Calculated properties

When ZrTi2Pt9 (P4/mmm) is calculated with GGA-PBEsol (remark: doubtful: the average over energy may be far from the value at the Fermi level itself, and can even change the other way), the DOS near E_F (about ±0.4 eV) is 0.563 states/eV per atom.
When AlAg₇ (Pmmm, no. 47) is calculated with r2SCAN meta-GGA, the DOS near E_F (about ±0.4 eV) is 0.258 states/eV per atom.